According to r²SCAN+rVV10, Immm Na₂PtO₂(011) on a Cmc2₁ Cs₂Se₃(110) substrate has a W_sep of 0.401 J/m^2, a shortest interfacial contact distance of 2.78 Å and an interface dipole Δ of -0.705 eV.

According to r²SCAN+rVV10, P6₁ In₂Se₃(101̄0) on a Pnma Sr₃SiO(100) substrate has a W_sep of 1.67 J/m^2, a shortest interfacial contact distance of 2.45 Å and an interface dipole Δ of 2.45 eV.

According to r²SCAN+rVV10, F4̄3m ZnTe(110) on a Fm3̄m Cs₂SnCl₆(110) substrate has a W_sep of 0.115 J/m^2, a shortest interfacial contact distance of 3.53 Å and an interface dipole Δ of -0.0407 eV.

At the r²SCAN+rVV10 level, Pm3̄m FeCo(110) on a Fm3̄m Ba₂MgWO₆(110) substrate (remark: this method failed a lab check: work of separation) shows a W_sep of 1.49 J/m^2.

According to r²SCAN+rVV10, Pnnm NiSb₂(110) on a R3̄ SbI₃(011̄2) substrate (remark: this method failed a lab check: work of separation) has a W_sep of 0.572 J/m^2.

At the r²SCAN+rVV10 level, R3̄m Sb₂Te₃(0001) on a P2₁ HfZrO₄(001) [ferroelectric hafnia (100)] substrate shows a W_sep of 0.342 J/m^2, a shortest interfacial contact distance of 3.21 Å and an interface dipole Δ of -0.389 eV.

According to r²SCAN+rVV10, C2/c CaAl₄O₇(110) on a C2/m Gd₃BiO₃(201̄) substrate has a W_sep of 1.72 J/m^2, a shortest interfacial contact distance of 2.26 Å and an interface dipole Δ of -1.46 eV.

According to r²SCAN+rVV10, Cmcm NiB(010) on P-62m TaN(10-10), fit 3 has a W_sep of 3.45 J/m^2, a shortest interfacial contact distance of 2.01 Å and a CPD of 0.525 eV.

According to r²SCAN+rVV10, R3̄m Sb₂Te₃(0001) on a P6₃mc CdSe(101̄0) substrate, lattice match 3 has a W_sep of 0.351 J/m^2, a shortest interfacial contact distance of 3.16 Å and an interface dipole Δ of -0.696 eV.

According to r²SCAN+rVV10, P3̄m1 Ta₂C(0001) on a P6₃/mmc Mg(0001) substrate has a W_sep of 3.36 J/m^2, a shortest interfacial contact distance of 3.02 Å and a CPD of 1.16 eV.

At the r²SCAN+rVV10 level, P63/mcm Hf5Si3(0001) on P-3m1 PdTe2(0001) shows a W_sep of 2.65 J/m^2, a shortest interfacial contact distance of 2.74 Å and a CPD of -1.64 eV.

According to r²SCAN+rVV10, P2/c ScNbO₄(010) on a R3̄c Al₂O₃(011̄2) substrate has a W_sep of 2.40 J/m^2, a shortest interfacial contact distance of 1.88 Å and an interface dipole Δ of -0.904 eV.

At the r²SCAN+rVV10 level, Immm CsS(101) on F-43m CdSe(110) shows a W_sep of 0.506 J/m^2, a shortest interfacial contact distance of 2.58 Å and an interface dipole Δ of -2.56 eV.

According to r²SCAN+rVV10, P4/mmm Ba₂Nb₅O₉(001) on a Fm3̄m Cu(110) substrate, lattice match 3 has a W_sep of 1.50 J/m^2, a shortest interfacial contact distance of 2.02 Å and a CPD of -1.24 eV.

According to r²SCAN+rVV10, Fm3̄m KI(100) on a R3̄m RbSmS₂(0001) substrate has a W_sep of 0.239 J/m^2, a shortest interfacial contact distance of 3.03 Å and an interface dipole Δ of 1.50 eV.

According to r²SCAN+rVV10, F4̄3m BeTe(100) on a P2₁2₁2₁ BaSiO₃(001) substrate has a W_sep of 1.29 J/m^2, a shortest interfacial contact distance of 1.51 Å and an interface dipole Δ of 3.27 eV.